Computed values

AsAuKRb (space group Ama2) / DFT-r2SCAN (remark: doubtful) / average ε_∞: 6.209 / orientationally averaged refractive index in the long-wavelength limit: 2.492
Br2F2PdRb2 (space group Pmm2) / DFT-PBEsol / average ε_∞: 2.934 / orientationally averaged refractive index in the long-wavelength limit: 1.713